Simulation summary

Within LAK on r2SCAN geometries, 3C-SiC (F-43m) containing 3.0×10²¹ cm⁻³ of substitutional P_C (6.25% of the C sublattice) (periodic neutral impurities, r2SCAN lattice of the undoped host, spin-orbit coupling neglected) (remark: not checked against measurements) is found to have an impurity scattering potential for electrons (rms matrix element times cell volume) at q = 1.44 Å⁻¹ and 0.00 eV from the conduction band edge of 79 eV Å³. GaAs (F-43m) with Te on 3.12% of the As sites (6.9×10²⁰ cm⁻³) (periodic array of neutral dopants, at the undoped r2SCAN lattice, no spin-orbit coupling) was studied in HSE06 on r2SCAN geometries (remark: not checked against measurements), where its impurity scattering potential for electrons (rms matrix element times cell volume) at q = 0.96 Å⁻¹ and 0.42 eV from the conduction band edge equals 38 eV Å³. SiGe:Bi (F-43m, N_Bi = 7.3×10²⁰ cm⁻³, 3.12% of Si sites) (atomically ordered alloy, neutral dopants on a regular lattice, r2SCAN cell of the dopant-free crystal, SOC off) was studied in DFT (r2SCAN) (remark: not checked against measurements), where its impurity scattering potential for electrons (rms matrix element times cell volume) at q = 0.57 Å⁻¹ and 0.04 eV from the conduction band edge equals 47 eV Å³. Within TASK on r2SCAN geometries, nitrogen-doped 4H-SiC (P6_3mc) containing 1.0×10²¹ cm⁻³ of substitutional N_C (2.08% of that sublattice) (periodically repeated neutral dopants, k site coordinated by 4 Si, r2SCAN lattice constants of the pristine host, site symmetry 3m, no SOC) (remark: not checked against measurements; another form is close in energy, and other methods may prefer it) is found to have an impurity scattering potential for electrons (rms matrix element times cell volume) at q = 1.18 Å⁻¹ and 0.00 eV from the conduction band edge of 63 eV Å³. Within DFT (r2SCAN), Br-substituted SnO₂ (P42/mnm, O-site dopant fraction x = 2.08%, N_Br = 1.1×10²¹ cm⁻³) (periodic array of neutral dopants, at the undoped r2SCAN lattice, site symmetry m, no spin-orbit coupling) (remark: not checked against measurements; another form is close in energy, and other methods may prefer it) is found to have an impurity scattering potential for electrons (rms matrix element times cell volume) at q = 0.65 Å⁻¹ and 1.50 eV from the conduction band edge of 62 eV Å³. Within LAK on r2SCAN geometries, Ge-doped InGaZnO₄ (R3m, 25% of In sites substituted, 3.1×10²¹ cm⁻³) (layered Ga/Zn ordering, periodically repeated neutral impurities, r2SCAN lattice of the pure host crystal, spin-orbit coupling not included) (remark: not checked against measurements) is found to have an impurity scattering potential for electrons (rms matrix element times cell volume) at q = 1.12 Å⁻¹ and 2.69 eV from the conduction band edge of 16 eV Å³. 3C-SiC (F-43m) with Te on 6.25% of the C sites (3.0×10²¹ cm⁻³) (periodic array of neutral dopants, at the undoped r2SCAN lattice, no spin-orbit coupling) was studied in HSE06 on r2SCAN geometries (remark: not checked against measurements), where its impurity scattering potential for electrons (rms matrix element times cell volume) at q = 1.44 Å⁻¹ and 0.00 eV from the conduction band edge equals 190 eV Å³. Pb-doped Ge (Fd-3m, 6.8×10²⁰ cm⁻³, 1.56 at.% substitutional Pb) (neutral dopants in a periodic supercell, undoped r2SCAN lattice parameters, without SOC, CBM taken at L) was studied in HSE06 on r2SCAN geometries (remark: not checked against measurements), where its impurity scattering potential for electrons (rms matrix element times cell volume) at q = 0.96 Å⁻¹ and 0.02 eV from the conduction band edge equals 42 eV Å³. GaAs:Ge (F-43m, N_Ge = 6.9×10²⁰ cm⁻³, 3.12% of Ga sites) (periodic neutral impurities, r2SCAN lattice of the undoped host, spin-orbit coupling neglected) was studied in HSE06 on r2SCAN geometries (remark: not checked against measurements), where its impurity scattering potential for electrons (rms matrix element times cell volume) at q = 0.96 Å⁻¹ and 0.42 eV from the conduction band edge equals 140 eV Å³. Within TASK on r2SCAN geometries, ZnO (P63mc) with Al on 6.25% of the Zn sites (2.6×10²¹ cm⁻³) (periodic array of neutral dopants, at the undoped r2SCAN lattice, no spin-orbit coupling) (remark: not checked against measurements) is found to have an impurity scattering potential for electrons (rms matrix element times cell volume) at q = 0.60 Å⁻¹ and 1.05 eV from the conduction band edge of 16 eV Å³. SiGe:P (F-43m, N_P = 3.7×10²⁰ cm⁻³, 1.56% of Ge sites) (atomically ordered alloy, neutral dopants on a regular lattice, r2SCAN cell of the dopant-free crystal, SOC off) was studied in TASK on r2SCAN geometries (remark: not checked against measurements), where its impurity scattering potential for electrons (rms matrix element times cell volume) at q = 0.57 Å⁻¹ and 0.04 eV from the conduction band edge equals 14 eV Å³. Within LAK on r2SCAN geometries, C2/m β-Ga₂O₃ with 2.5% Sn substitution on the Ga sublattice (9.5×10²⁰ dopants/cm³) (charge-neutral periodic doping, site bonded to 6 oxygen atoms, cell fixed to the undoped r2SCAN lattice, no spin-orbit interaction) (remark: not checked against measurements) is found to have an impurity scattering potential for electrons (rms matrix element times cell volume) at q = 0.67 Å⁻¹ and 1.19 eV from the conduction band edge of 77 eV Å³. Within LAK on r2SCAN geometries, Sn-doped InGaZnO₄ (R3m, 25% of Ga sites substituted, 3.1×10²¹ cm⁻³) (layered Ga/Zn ordering, periodically repeated neutral impurities, r2SCAN lattice of the pure host crystal, spin-orbit coupling not included) (remark: not checked against measurements) is found to have an impurity scattering potential for electrons (rms matrix element times cell volume) at q = 1.12 Å⁻¹ and 2.69 eV from the conduction band edge of 94 eV Å³. Within LAK on r2SCAN geometries, tetragonal SnO₂ (P42/mnm) doped with 5.7×10²⁰ cm⁻³ H (1.04% of the O sites) (periodic neutral impurities, r2SCAN lattice of the undoped host, spin-orbit coupling neglected) (remark: not checked against measurements) is found to have an impurity scattering potential for electrons (rms matrix element times cell volume) at q = 0.57 Å⁻¹ and 1.07 eV from the conduction band edge of 210 eV Å³. Within HSE06 on r2SCAN geometries, β-phase Ga₂O₃ (C2/m) at a doping level of 3.2×10²¹ cm⁻³ (In substituting for 8.33% of the Ga atoms) (charge-neutral periodic doping, site bonded to 6 oxygen atoms, cell fixed to the undoped r2SCAN lattice, no spin-orbit interaction) (remark: not checked against measurements) is found to have an impurity scattering potential for electrons (rms matrix element times cell volume) at q = 0.87 Å⁻¹ and 1.74 eV from the conduction band edge of 19 eV Å³. Within TASK on r2SCAN geometries, Sn-doped Si₃Ge (P-4m2, 0.694% of Si sites substituted, 2.5×10²⁰ cm⁻³) (ordered alloy, periodic array of neutral dopants, site beside 2 Si and 2 Ge, at the undoped r2SCAN lattice, site symmetry mm2, no spin-orbit coupling) (remark: not checked against measurements; another form is close in energy, and other methods may prefer it) is found to have an impurity scattering potential for electrons (rms matrix element times cell volume) at q = 0.38 Å⁻¹ and 0.18 eV from the conduction band edge of 22 eV Å³. Within TASK on r2SCAN geometries, β-phase Ga₂O₃ (C2/m) at a doping level of 3.2×10²¹ cm⁻³ (Nb substituting for 8.33% of the Ga atoms) (r2SCAN cell dimensions of the dopant-free crystal, periodic neutral dopants on 6-coordinate sites with O ligands, local point group m, spin-orbit effects excluded) (remark: not checked against measurements; dopant states pin the Fermi level, so the carrier count is an estimate) is found to have an impurity scattering potential for electrons (rms matrix element times cell volume) at q = 0.87 Å⁻¹ and 1.74 eV from the conduction band edge of 29 eV Å³. As-doped Ge (Fd-3m, 6.8×10²⁰ cm⁻³, 1.56 at.% substitutional As) (neutral dopants in a periodic supercell, undoped r2SCAN lattice parameters, without SOC, CBM taken at L) was studied in LAK on r2SCAN geometries (remark: not checked against measurements), where its impurity scattering potential for electrons (rms matrix element times cell volume) at q = 0.96 Å⁻¹ and 0.02 eV from the conduction band edge equals 100 eV Å³. InP:Te (F-43m, N_Te = 6.1×10²⁰ cm⁻³, 3.12% of P sites) (periodic doping, neutral charge state, lattice vectors held at pristine r2SCAN+rVV10 values, SOC off) was studied in HSE06 on r2SCAN geometries (remark: not checked against measurements), where its impurity scattering potential for electrons (rms matrix element times cell volume) at q = 0.93 Å⁻¹ and 0.90 eV from the conduction band edge equals 60 eV Å³. InGaZnO4 (R3m) with Sn on 6.25% of the Zn sites (7.7×10²⁰ cm⁻³) (crystal with Ga and Zn in separate layers, periodic array of neutral dopants, at the undoped r2SCAN lattice, no spin-orbit coupling) was studied in DFT (r2SCAN) (remark: not checked against measurements; its carriers just fill a band of the ordered array, and might be free in a random alloy), where its impurity scattering potential for electrons (rms matrix element times cell volume) at q = 0.60 Å⁻¹ and 1.09 eV from the conduction band edge equals 210 eV Å³. GaN:Se (P6_3mc, N_Se = 6.1×10²⁰ cm⁻³, substitutional on 1.39% of the N sublattice) (periodic neutral impurities, r2SCAN lattice of the undoped host, spin-orbit coupling neglected) was studied in DFT (r2SCAN) (remark: not checked against measurements), where its impurity scattering potential for electrons (rms matrix element times cell volume) at q = 0.40 Å⁻¹ and 0.65 eV from the conduction band edge equals 78 eV Å³. GaAs (F-43m) with Sn on 6.25% of the Ga sites (1.4×10²¹ cm⁻³) (periodic array of neutral dopants, at the undoped r2SCAN lattice, no spin-orbit coupling) was studied in LAK on r2SCAN geometries (remark: not checked against measurements), where its impurity scattering potential for electrons (rms matrix element times cell volume) at q = 1.11 Å⁻¹ and 0.41 eV from the conduction band edge equals 46 eV Å³. Within DFT (r2SCAN), Si3Ge (P-4m2) with Sb on 6.25% of the Ge sites (7.5×10²⁰ cm⁻³) (ordered alloy, periodic array of neutral dopants, at the undoped r2SCAN lattice, no spin-orbit coupling) (remark: not checked against measurements) is found to have an impurity scattering potential for electrons (rms matrix element times cell volume) at q = 0.57 Å⁻¹ and 0.21 eV from the conduction band edge of 3 eV Å³. C2/m β-Ga₂O₃ with 2.5% Zr substitution on the Ga sublattice (9.5×10²⁰ dopants/cm³) (charge-neutral periodic doping, site bonded to 6 oxygen atoms, cell fixed to the undoped r2SCAN lattice, no spin-orbit interaction) was studied in TASK on r2SCAN geometries (remark: not checked against measurements), where its impurity scattering potential for electrons (rms matrix element times cell volume) at q = 0.67 Å⁻¹ and 1.19 eV from the conduction band edge equals 20 eV Å³. Within LAK on r2SCAN geometries, InAs:Te (F-43m, N_Te = 6.6×10²⁰ cm⁻³, 3.7% of As sites) (periodic doping, neutral charge state, lattice vectors held at pristine r2SCAN+rVV10 values, SOC off) (remark: not checked against measurements) is found to have an impurity scattering potential for electrons (rms matrix element times cell volume) at q = 0.60 Å⁻¹ and 1.21 eV from the conduction band edge of 22 eV Å³. Pb-doped Si (Fd-3m, 7.7×10²⁰ cm⁻³, 1.56 at.% substitutional Pb) (periodic neutral impurities, r2SCAN lattice of the undoped host, spin-orbit coupling neglected) was studied in LAK on r2SCAN geometries (remark: not checked against measurements), where its impurity scattering potential for electrons (rms matrix element times cell volume) at q = 0.58 Å⁻¹ and 0.04 eV from the conduction band edge equals 30 eV Å³. Within HSE06 on r2SCAN geometries, SiGe:P (F-43m, N_P = 3.7×10²⁰ cm⁻³, 1.56% of Si sites) (atomically ordered alloy, neutral dopants on a regular lattice, r2SCAN cell of the dopant-free crystal, SOC off) (remark: not checked against measurements) is found to have an impurity scattering potential for electrons (rms matrix element times cell volume) at q = 0.57 Å⁻¹ and 0.04 eV from the conduction band edge of 4 eV Å³. Within HSE06 on r2SCAN geometries, Y-doped InGaZnO₄ (R3m, 25% of In sites substituted, 3.1×10²¹ cm⁻³) (layered Ga/Zn ordering, periodically repeated neutral impurities, r2SCAN lattice of the pure host crystal, spin-orbit coupling not included) (remark: not checked against measurements) is found to have an impurity scattering potential for electrons (rms matrix element times cell volume) at q = 1.12 Å⁻¹ and 2.69 eV from the conduction band edge of 15 eV Å³. Within TASK on r2SCAN geometries, Ge-doped Si (Fd-3m, 7.7×10²⁰ cm⁻³, 1.56 at.% substitutional Ge) (periodic neutral impurities, r2SCAN lattice of the undoped host, spin-orbit coupling neglected) (remark: not checked against measurements) is found to have an impurity scattering potential for electrons (rms matrix element times cell volume) at q = 0.58 Å⁻¹ and 0.04 eV from the conduction band edge of 16 eV Å³. Within HSE06 on r2SCAN geometries, heavily phosphorus-doped 4H-SiC (P6_3mc) with 1.56% silicon-site substitution (7.6×10²⁰ cm⁻³) (periodically repeated neutral dopants, k site coordinated by 4 C, r2SCAN lattice constants of the pristine host, site symmetry 3m, no SOC) (remark: not checked against measurements; another form is close in energy, and other methods may prefer it) is found to have an impurity scattering potential for electrons (rms matrix element times cell volume) at q = 1.18 Å⁻¹ and 0.00 eV from the conduction band edge of 22 eV Å³. ZnO (P63mc) with Hf on 2.08% of the Zn sites (8.8×10²⁰ cm⁻³) (periodic array of neutral dopants, at the undoped r2SCAN lattice, no spin-orbit coupling) was studied in TASK on r2SCAN geometries (remark: not checked against measurements), where its impurity scattering potential for electrons (rms matrix element times cell volume) at q = 0.60 Å⁻¹ and 1.05 eV from the conduction band edge equals 28 eV Å³. F-43m InAs with [B_In] = 1.1×10²¹ cm⁻³ (6.25% of In sites) (periodic doping, neutral charge state, lattice vectors held at pristine r2SCAN+rVV10 values, SOC off) was studied in LAK on r2SCAN geometries (remark: not checked against measurements), where its impurity scattering potential for electrons (rms matrix element times cell volume) at q = 1.03 Å⁻¹ and 1.19 eV from the conduction band edge equals 60 eV Å³.